Computed values

[HSE06-D3(BJ)//r²SCAN+rVV10 with a ωB97M-V cluster correction] H/Ge(110) surface, H-covered everywhere but the reaction site, reaction GeCl3* + H* → GeCl2* + HCl(g) (elimination from an adsorbed fragment; the group's Cl leaves with the other site's H) at two bonded surface atoms (Ge-GeCl3 and Ge-H), 1.36 nm² cell (remark: not checked against measurements): activation barrier = 2.10 eV, reverse barrier (from the adsorbed products) = -0.06 eV, overall barrier (largest rise from any state to a later one, desorption included) = 2.41 eV
[HSE06-D3(BJ)//r²SCAN+rVV10 with a CCSD(T) cluster correction] (110) surface of silicon with every outermost atom terminated by a single hydrogen atom, etch step (*Si)Si(OH)3 + H2O(g) → *SiH + Si(OH)4(g) (H2O breaking the last Si-Si back bond; once the site has reacted with 2 H2O), 1.25 nm² cell (remark: r2SCAN+rVV10 missed its lab check on barriers): activation barrier (from the adsorbed state) = 1.23 eV, transition-state energy (relative to the separated reactants) = 0.79 eV
[HSE06-D3(BJ)//r²SCAN+rVV10] α-cristobalite SiO2 cut along the (101) plane and hydroxylated to 4.9 Q³ Si–OH groups per nm², etch step (*NH)(*O)2SiF + HF(g) + H2O(g) → (*NH)(*O)SiF2 + *OH + H2O(g) (HF breaking the Si-O back bond, with H2O as the proton's relay; NH in place of one of the site's O neighbours), 1.63 nm² cell (remark: r2SCAN+rVV10 missed its lab check on barriers): activation barrier (from the adsorbed state) = 1.38 eV, transition-state energy (relative to the separated reactants) = 0.10 eV
[RPBE//r²SCAN+rVV10] Si3N4 (amorphous, surface NH2: 4.3 nm⁻², surface NH: 4.3 nm⁻²), etch step (*N)2SiF2 + HF(g) → (*N)SiF3 + *NH (HF breaking the Si-N back bond, with a neighbouring group of the surface as the proton's relay; once the site has reacted with 1 HF), at the Si that starts bonded to F at 1.59, F at 1.61, N at 1.73 and N at 1.75 Å, whose 1.73 Å bond breaks, 1.16 nm² cell (remark: r2SCAN+rVV10 missed its lab check on barriers; a proton is already shared or passed in the adsorbed state; its edge-sharing tetrahedra may be unusually reactive; one patch of a glass that a learned potential made; one site of one small amorphous model; the surface is metastable, as it has a lower form): activation barrier (from the adsorbed state) = 2.19 eV